Relaxed structures from a DFT study of the gas-phase silylation Sn(N(CH3)2)4 + SiH4 → Sn(N(CH3)2)3(SiH3) + HN(CH3)2

They can include metastable forms and fragments. Learned potentials proposed many of the starting structures.

The products' complex (8 C, 28 H, 4 N, 1 Si and 1 Sn atoms, singlet), relaxed in ωB97X-D3(BJ):
42
pbc="F F F"
Sn 0.205 0.501 0.416
C -2.264 2.06 -0.326
H -3.32 1.721 -0.298
H -2.002 2.431 0.677
H -2.219 2.928 -1.016
N -1.37 0.999 -0.726
C -1.605 0.492 -2.055
H -1.469 1.273 -2.833
H -2.638 0.102 -2.17
H -0.91 -0.329 -2.285
C 2.013 2.448 1.854
H 1.942 3.434 2.354
H 3.051 2.353 1.469
H 1.873 1.68 2.632
N 1.009 2.315 0.821
C 1.125 3.308 -0.223
H 0.979 4.329 0.182
H 2.114 3.296 -0.727
H 0.353 3.144 -0.992
C 1.927 0.229 -1.97
H 2.804 0.825 -1.641
H 2.264 -0.423 -2.798
H 1.184 0.93 -2.381
N 1.344 -0.565 -0.9
C 2.317 -1.476 -0.323
H 2.647 -2.222 -1.071
H 3.23 -0.966 0.051
H 1.874 -2.027 0.522
C -2.489 -2.199 0.071
H -2.718 -1.143 -0.132
H -2.935 -2.827 -0.726
H -2.97 -2.473 1.024
N -1.047 -2.367 0.198
C -0.669 -3.738 0.516
H -1.047 -4 1.518
H 0.427 -3.831 0.535
H -1.07 -4.48 -0.203
Si -0.271 -0.743 2.557
H -0.577 -2.072 -0.653
H -1.722 -1.026 2.665
H 0.099 0.098 3.734
H 0.527 -1.989 2.655
